Simulation summary

We ran r2SCAN+rVV10 on Hf2Zr2Ti3N7 [R3m] and found that its N(E) within ~0.4 eV of E$_{F}$ is 0.335 states/eV per atom.